At the r²SCAN level, NiCu₇ (space group No. 225) shows an average energy of a set of vacancies of 1.18 eV. At the PBEsol level, Nb₃Ni₂Si (space group No. 227) shows an average energy of a set of vacancies of 2.34 eV. At the r²SCAN level, Hf₃W₂NiCu₃ (space group No. 107) shows an average energy of a set of vacancies of 2.06 eV. At the r²SCAN level, Mn₃CoSi₄ (space group No. 146) shows an average energy of a set of vacancies of 1.10 eV. At the r²SCAN level, La₂CuGa₃ (space group No. 191) shows an average energy of a set of vacancies of 1.82 eV. According to r²SCAN, CaCo2Si2 (space group P4/nmm) has an average energy of a set of vacancies of 1.25 eV. According to r²SCAN, Ti₂V₂Mn₃Co (space group No. 166) has an average energy of a set of vacancies of 1.96 eV. According to r²SCAN, TiO (space group P-62m) has an average energy of a set of vacancies of 0.98 eV. At the r²SCAN level, Ho₂ScRu₂Si₃ (space group No. 38) shows an average energy of a set of vacancies of 2.39 eV. According to r²SCAN, MnP-type PtGe has an average energy of a set of vacancies of 0.59 eV. At the r²SCAN level, Zr₃Si₂ (space group No. 127) shows an average energy of a set of vacancies of 2.53 eV. According to r²SCAN, Ta₃Ni₄Si₂ (space group No. 63) has an average energy of a set of vacancies of 2.25 eV. According to r²SCAN, Hf₅Ge₃ (space group No. 193) has an average energy of a set of vacancies of 1.96 eV. At the r²SCAN level, LiZr₃Zn₄ (space group No. 229) shows an average energy of a set of vacancies of 1.33 eV. According to r²SCAN, Hf₆W₃Mo₂Re₆Zn (space group No. 5) has an average energy of a set of vacancies of 3.28 eV. At the r²SCAN level, Nb₄CoGa (space group No. 124) shows an average energy of a set of vacancies of 2.57 eV. According to r²SCAN, NaAu5 (space group P6/mmm) has an average energy of a set of vacancies of 0.71 eV. According to r²SCAN, Ta4Os (space group I4/m) has an average energy of a set of vacancies of 3.27 eV. At the r²SCAN level, TiNiAl (space group No. 74) shows an average energy of a set of vacancies of 2.27 eV. According to r²SCAN, BaHg (space group Pm-3m) has an average energy of a set of vacancies of 0.98 eV. At the r²SCAN level, Ca₂YTh₃Sb₆ (space group No. 12) shows an average energy of a set of vacancies of 2.50 eV. According to r²SCAN, Hf₂MoAl₃ (space group No. 194) has an average energy of a set of vacancies of 2.47 eV. At the r²SCAN level, LaAl₂ (space group No. 191) shows an average energy of a set of vacancies of 2.33 eV. According to r2SCAN+rVV10, Sr₄Bi₃ (space group No. 220) has an average energy of a set of vacancies of 1.41 eV.